Calculations on Er_Si in β-Si3N4 (-1 charge state, 1 × 10²⁰ defects per cm³, excluding scattering by free carriers, isotropic average) with r²SCAN + T-matrix and Boltzmann transport (remark: this method missed its lab check on dopants that give free carriers; the defect's scattering is probably a little low; this method makes the pure crystal's conductivity far too high) yield an excess thermal resistivity at 300 K of 15 m K/kW.
Calculations on the reaction O-GaMe2* + H2O → O-GaMe(OH)* + CH4 (co-reactant's ligand exchange; following O-H* + GaMe3 → O-GaMe2* + CH4; the grafted Ga is bonded to one O and one OH of the surface) on hydroxylated bixbyite In2O3(111), with 3.4 bridging OH per nm² (1.78 nm² cell) with transition-state theory on HSE06-D3(BJ)//r²SCAN+rVV10 (remark: r2SCAN+rVV10 missed its lab check on barriers; the barrier may be largely the molecule's release from another site) yield a log10 of the rate in s⁻¹ per unoccupied site for gas-phase reactant at 1 Torr crossing the barrier at 200 °C of -2.0, a log10 of the rate in s⁻¹ per unoccupied site for gas-phase reactant at 1 Torr crossing the barrier at 300 °C of -1.2, a log10 of the rate in s⁻¹ per unoccupied site for gas-phase reactant at 1 Torr crossing the barrier at 400 °C of -0.6, a log₁₀ of the first-order rate constant for reaction from the adsorbed state, in s⁻¹, at 100 °C of -4.6, a log₁₀ of the first-order rate constant for reaction from the adsorbed state, in s⁻¹, at 200 °C of -0.7 and a log₁₀ of the first-order rate constant for reaction from the adsorbed state, in s⁻¹, at 300 °C of 1.8.
With PBEsol + Boltzmann transport with a constant mean free path, we obtain for Ag (r2SCAN-relaxed structure) (remark: the same calculation in r2SCAN missed its lab check) a normal Hall coefficient at 295 K (low field, negative for n-type conduction) of -0.670 ×10⁻¹⁰ m³/C.
With RPBE//rev-vdW-DF2, we obtain for an adlayer of atomic O on Si-terminated MnP-type RhSi(011) (axes b < a < c) (1.58 nm² cell) (remark: not checked against measurements; the surface itself rearranges; lies above a mixture of thinner and denser layers in rev-vdW-DF2; may be far too high, as forms that rebuild the surface were set aside) an E_f per adsorbate at 13.3 nm⁻² (average, referenced to O2(g)) of -1.99 eV.
Calculations on Ca/Si co-substituted wurtzite AlN with cation-site fractions of 16.7% Ca and 16.7% Si ((0001) film, +2% biaxial strain, one Al32Ca8Si8N48 SQS) with r²SCAN+rVV10 yield a mean BEC of Al perpendicular to c of 2.60 e, a mean BEC of Al along c of 2.72 e, a mean BEC of Ca perpendicular to c of 2.17 e, a mean BEC of Ca along c of 2.22 e, a mean BEC of Si perpendicular to c of 3.11 e and a mean BEC of Si along c of 3.14 e.
Calculations on Er_Zr in monoclinic ZrO2 (using elemental reference phases for the atomic chemical potentials) with rev-vdW-DF2 with HSE06 band edges (remark: the guest's 4f shell is frozen; not checked against measurements) yield a formation energy for EF in the middle of the band gap of 0.84 eV and a most stable charge state with the Fermi level at midgap of -1 e.
With RPBE-D3//r²SCAN+rVV10, we obtain for adsorbed MoF6 on hydroxylated alpha-Al2O3(0001), 15.3 bridging OH/nm² (adsorbed as the whole molecule, 0.73 per square nanometre) (remark: not checked against measurements; a bond of the surface opens) an adsorption energy E_ads (negative = exothermic) of -0.39 eV.
With rev-vdW-DF2, we obtain for the O_Se defect in freestanding single-layer 2H-WSe2 at −2% biaxial strain (remark: a lower bound, as the guest's own compounds aren't counted; not checked against measurements) a ΔEf, neutral charge state, W-rich, O supplied by O2 gas of -2.88 eV and a ΔEf, neutral charge state, Se-rich, O supplied by O2 gas of -2.16 eV.